{"formula": "(111)-twinned MnP-type NiSi with Ni replaced by Ti at the twin boundary", "case": "0.88 solute atoms per nm²", "xc": "RPBE", "remark": "not checked against measurements", "segregation energy at the most favorable site relative to the corresponding bulk NiSi site, negative if segregating [eV]": -1.31}